Computed values

rev-vdW-DF2 run on AlH(acac)* on Al–Sc-terminated Al3Sc(111), acac: acetylacetonate (remark: this method missed its lab check) finished: formation energy (reference phases: Al(s), CH4(g), H2O(g), H2(g)) = 2.63 eV
hybrid DFT (HSE06) run on interstitial H near the SiO2/Si(111) interface, 2.0 Å into the amorphous SiO2 from interface 2, bonded to 1 O at charge +1, bonded to 1 H at charge -1, Fermi level at the VBM of Si, against H2 molecules (remark: one site in one model; not checked against measurements) finished: defect formation energy E_f for q = +1 = 0.45 eV
RPBE//rev-vdW-DF2 run on atomic Al on AlCl-precovered Rh(111) (9.9 AlCl/nm²), 1.01 nm² cell (remark: the same calculation in rev-vdW-DF2 missed its lab check on clean surfaces; the layer rearranges into a higher form than its reference, and a lower one may exist) finished: ΔE_form vs. Al(s) = -0.42 eV, ΔE_ads relative to the clean surface (positive = weaker adsorption) = 0.33 eV
rev-vdW-DF2 run on Ti(HF)NF3 adsorbed on N/Ti-terminated TiN(100) (remark: this method missed its lab check; some starts fell apart, so it may be short-lived) finished: formation energy (reference phases: Ti(s), HF(g), NH3(g), H2(g)) = -7.35 eV
DD-PBE0 run on N on O's site in amorphous In-Ga-Zn oxide (In:Ga:Zn = 2:3:1), at an O site originally bonded to Ga at 1.84 Å, Ga at 1.85 Å, In at 2.16 Å, Fermi level at the conduction band minimum, against ½N2 and ½O2 (remark: a learned potential made the glass; not checked against measurements, and a related check on crystals missed; a single hole may be bound too weakly; one site in one model) finished: E^f (q = 0) = 4.63 eV
optB88-vdW//rev-vdW-DF2 run on cyclo[C(C(CH2)2)CH(O)CHC(CH)CHCH](ads) on Ru(0001) (remark: the same calculation in rev-vdW-DF2 missed its lab check) finished: E_f [CH4(g)/H2O(g)/H2(g) reference] = 8.31 eV
DFT (r2SCAN) run on an N vacancy near the interface of Si3N4 on Si(111), 3.6 Å into the amorphous Si3N4 from interface 2, at a site bonded to 3 Si, Fermi level at the VBM of Si, against N2 molecules (remark: one site in one model; not checked against measurements) finished: defect formation energy E_f for q = +3 = 2.74 eV
DFT (r2SCAN) run on STHs (O-O peroxide defect, q = +2) in a-In-Ga-O (In/Ga = 1/2), mean over sites at the top of the valence band, Fermi level at the conduction band minimum, against the perfect film (remark: a learned potential made the glass; not checked against measurements, and a related check on crystals missed) finished: E^f (q = +2) = 3.17 eV
optB88-vdW//rev-vdW-DF2 run on SiH2 adsorbed on the Mo (321) facet (remark: the same calculation in rev-vdW-DF2 missed its lab check; some starts fell apart, so it may be short-lived) finished: formation energy ΔEf with respect to gaseous SiH4 and H2 = -1.94 eV
DD-PBE0 run on N dopant at the O site of amorphous Ga-Zn-O with cation ratio Ga:Zn = 1:2, at an O site originally bonded to Ga at 1.89 Å, Zn at 1.96 Å, Zn at 2.01 Å, Zn at 2.02 Å, Fermi level at the conduction band minimum, against ½N2 and ½O2 (remark: a learned potential made the glass; not checked against measurements, and a related check on crystals missed; one site in one model) finished: E^f (q = +1) = 6.01 eV, E^f (q = -1) = 3.31 eV
hybrid DFT (HSE06) run on hydrogen-occupied oxygen vacancy (one H) in a-In-Ga-Zn-O, metal atomic ratio In:Ga:Zn = 1:1:2, mean over 4 sites with 2 Ga + 1 Zn around the site, Fermi level at the conduction band minimum, against ½O2 and ½H2 (remark: a learned potential made the glass; not checked against measurements) finished: E^f (q = +1) = 3.48 eV
HSE06 (relaxed in HSE06) run on Cl_O defect in amorphous Ga2O3, at an O site originally bonded to Ga at 1.81 Å, Ga at 1.89 Å, Ga at 1.90 Å, Fermi level at the conduction band minimum, against ½Cl2 and ½O2 (remark: a learned potential made the glass; not checked against measurements; one site in one model) finished: E^f (q = +1) = 3.48 eV